Calculated properties

Crystal	Symmetry	System	Functional	Remark	Result
Ir3RuO8	Cmmm	-	LDA	-	density of states within about 0.4 eV of the Fermi level 0.491 states/eV per atom; shear modulus (Hill average) 96.79 GPa; Young's modulus (Hill average) 264.3 GPa
Ni4PtFe5	P4/mmm	manganese incorporated on the iron sublattice (site 2 of 3), doped with 20% manganese	PBEsol	-	density of states within about 0.4 eV of the Fermi level 0.917 states/eV per atom; spin polarisation near the Fermi level -26.36 %; net spin moment of the cell 16.59 μB; largest spin moment on one atom 2.941 μB
Pt3IrSi4	Pm	gallium incorporated on the silicon sublattice (site 1 of 4), doped with 25% gallium	r²SCAN+rVV10	-	density of states within about 0.4 eV of the Fermi level 0.167 states/eV per atom
Hf3ZrNb4N8	P-6m2	B substituting for N (next to 3 Hf and 3 Nb), 1 in 16	WC	-	density of states within about 0.4 eV of the Fermi level 0.367 states/eV per atom
NiCoFe	I4mm	-	r²SCAN	-	density of states within about 0.4 eV of the Fermi level 0.781 states/eV per atom; spin polarisation near the Fermi level -65.02 %; largest spin moment on one atom 2.821 μB
Co2Al3	C2/m	Fe substituting for Co, 16.7% Fe	PBEsol	-	density of states within about 0.4 eV of the Fermi level 0.583 states/eV per atom
Al6TiTa	P-6m2	neutral vacant aluminum site (site 2 of 2), supercell of 24 atoms	PBE	-	density of states within about 0.4 eV of the Fermi level 0.537 states/eV per atom
TiMoN2	P-6m2	Bi substituting for Ti, 1 in 9	PBEsol	-	density of states within about 0.4 eV of the Fermi level 0.434 states/eV per atom
HfCr2	P63/mmc	neutral Hf vacancy, 36-atom cell	r²SCAN	-	density of states within about 0.4 eV of the Fermi level 0.987 states/eV per atom
VTa2NbO8	Cmm2	-	PBE	-	density of states within about 0.4 eV of the Fermi level 0.396 states/eV per atom; spin polarisation near the Fermi level 33.70 %; largest spin moment on one atom 2.133 μB
HfTi4S5Se5	P3m1	-	r²SCAN+D3(BJ)	doubtful	density of states within about 0.4 eV of the Fermi level 0.175 states/eV per atom
Ta2AsP	Imm2	neutral tantalum self-interstitial, supercell of 36 atoms	PBE	-	density of states within about 0.4 eV of the Fermi level 0.305 states/eV per atom
Hf3Zr2N5	C2/m	O substituting for N (next to 6 Hf), 1 in 15	PBE	-	density of states within about 0.4 eV of the Fermi level 0.322 states/eV per atom
GaInNAs	R3m	neutral indium antisite on the gallium site, supercell of 28 atoms	PBEsol	-	density of states within about 0.4 eV of the Fermi level 0.302 states/eV per atom
MoW2TaN4	P3m1	-	LDA	-	density of states within about 0.4 eV of the Fermi level 0.352 states/eV per atom
MoTaN2	P3m1	neutral vacant molybdenum site (site 2 of 2), supercell of 32 atoms	PBEsol	-	density of states within about 0.4 eV of the Fermi level 0.344 states/eV per atom